compound, symmetry, system, theory, remark, formation energy [eV/atom], expt.
cubic LaAlO3, Pm-3m, -, DFT (PBE), -, -3.27, "LaAlO3 (perovskite, R-3c): formation enthalpy -1801.6 kJ/mol (298 K)"
iron(II) iodide, -, freestanding sheet, r2SCAN meta-GGA, doubtful: it includes the strain energy of another functional's geometry, -0.42, -